First-principles data

Bi7Ru3O18 (Cm) by r2SCAN meta-GGA => minimum Ru–O interatomic distance 1.86 Å, minimum Bi–O interatomic distance 2.06 Å